{"formula": "HfO2", "sg": "Pca21", "case": "Ti on Hf's site, charge +1, spin 1/2, about C1 symmetry, nucleus: Ti with 7 O at 1.89 to 2.26 Å, part of the defect, 2.14 Å from the atom with the most spin", "xc": "DFT-HSE06", "remark": "transition-metal guests' couplings missed their lab check; a lower, rearranged state exists; much of the isotropic part may be the PAW potential's error; the electron may be partly the host's own; the orbital term is left out, and may be large", "principal ⁴⁷Ti hyperfine value (smallest in size) [MHz]": 2.94, "principal ⁴⁷Ti hyperfine value (middle in size) [MHz]": 3.56, "principal ⁴⁷Ti hyperfine value (largest in size) [MHz]": 3.97, "core-polarization part of the isotropic ⁴⁷Ti hyperfine coupling [MHz]": -2.13}
{"formula": "monoclinic ZrO2", "case": "zirconium-site titanium neighboring oxygen-site nitrogen, charge 0, spin 1/2, on the O site with 3 Zr at a mean 2.09 Å, about C1 symmetry, nucleus: Ti with 6 O at 1.86 to 2.35 Å and 1 N at 1.96 Å, part of the defect, 1.96 Å from the atom with the most spin", "xc": "DFT-HSE06", "remark": "transition-metal guests' couplings missed their lab check; this charge is never the stable one; much of the isotropic part may be the PAW potential's error; the orbital term is left out, and may be large", "principal ⁴⁷Ti hyperfine value (smallest in size) [MHz]": 3.47, "principal ⁴⁷Ti hyperfine value (middle in size) [MHz]": 4.32, "principal ⁴⁷Ti hyperfine value (largest in size) [MHz]": 4.95, "core-polarization part of the isotropic ⁴⁷Ti hyperfine coupling [MHz]": -2.11}